First-principles data

HSE06 ΔSCF on r2SCAN+rVV10 geometries run on NH2/NH-terminated β-Si3N4(0001) with 6.0 NH2 nm⁻² and 6.0 NH nm⁻², Cl atom (in Cl5Si2; bonded to Si; one of 5 alike) of the adsorbed product of the step N-H* + Si2Cl6 → N-Si(SiCl3)Cl2* + HCl (SiCl3 = trichlorosilyl), coverage 0.67 per nm² (remark: its lab check passed, but had no case like this; the product may have lower forms) finished: core-level Cl 2p3/2 binding energy (from the vacuum level of the adsorbate-free surface, calibrated to one measured line) = 204.73 eV
RPBE ΔSCF on r2SCAN+rVV10 geometries run on Ir(111), with a quarter layer of O in fcc hollows (2×2), Cl atom (in ClHSi; bonded to Si, and to Ir of the surface) of reacted SiH2Cl2 (split into ClHSi (on Ir and O), OH (with O from the slab, with no bond to the surface) and Cl (on Ir)), coverage 0.98 per nm² (remark: its lab check passed, but had no case like this; other products may be lower) finished: core-level Cl 2p3/2 binding energy (from the Fermi level, calibrated to one measured line) = 198.74 eV